According to PBEsol + transition-state theory with r²SCAN vibrations, HfSi2 (space group Cmcm) (stoichiometric crystal) (remark: the same calculation in r2SCAN missed its lab check on diffusion in compounds; a lower path may exist) has a Arrhenius activation energy at 300 °C of the net-transport (not tracer) diffusivity of Hf (along b) of 5.99 eV, a log10 of the net-transport (not tracer) diffusivity of Hf in cm²/s at 100 °C (along b) of -80.4, a log10 of the net-transport (not tracer) diffusivity of Hf in cm²/s at 300 °C (along b) of -52.2 and a log10 of the net-transport (not tracer) diffusivity of Hf in cm²/s at 400 °C (along b) of -44.4.